Task: estimate the DFT-r2SCAN result for GaCo2Zr6 (Immm).
Answer: Ga 4p orbital occupancy per atom 2.6 and E_F-referenced center of mass of the occupied Ga 4p partial DOS -2.36 eV

Q: What does DFT-r2SCAN give for Zn5PtNi4 (P4/mmm)?
A: The color coordinate L* is 80, the a* is 0.00, the CIE 1976 b* coordinate is 12 and the chroma in the CIE L*a*b* colour space is 12.

Q: What does r2SCAN+rVV10 give for InBiS3 (Ama2)?
A: The absolute value of the nuclear quadrupole coupling constant of indium is 179 MHz and the highest In NQR frequency is 29.6 MHz.

Task: estimate the r2SCAN+U result for tetragonal perovskite potassium manganese fluoride (I4/mcm).
Answer: energy above the convex hull 0.0 meV per atom and mass density 3.42 g/cc
In experiments on KMnF3 (perovskite, Pm-3m), the density is 3.42 g/cm³.

Q: What does DFT-r2SCAN give for Pt4Pd7Ni (P-3m1)?
A: The nearest-neighbour Ni–Pd distance is 2.57 Å, the NN Pd–Pd separation is 2.75 Å and the NN Pt–Pt separation is 2.75 Å.

Task: estimate the DFT-r2SCAN result for Am9O16 (P-1).
Answer: mean atomic volume 14.5 Å³/atom

Task: estimate the DFT-r2SCAN result for Li8PbO6 (octalithium plumbate) (R-3).
Answer: average partial charge on lithium by Bader partitioning 0.88 e, average partial charge on lead by Bader partitioning 2.02 e and average partial charge on oxygen by Bader partitioning -1.51 e

Q: What does r2SCAN+rVV10 give for RbZnSnCl5 (C2/c)?
A: The nearest-neighbour Zn–Cl distance is 2.26 Å, the nearest-neighbour Sn–Cl distance is 2.70 Å and the nearest-neighbour Rb–Cl distance is 3.15 Å.